Calculated properties

We ran r²SCAN+rVV10 on Ge(100)-(2×1) slab, one OH plus one H per dimer, every OH on the same row side, after Cl substitution of 0.8 OH per square nanometre (1.28 nm² cell) (remark: from a provisional projection) and found that its arithmetic mean of the Cl-Ge ICOHP over added Cl atoms bonded to 1 Ge is -5.89 eV and its avg. Cl-Ge bond order from ICOBI, added Cl on 1 Ge is 0.83.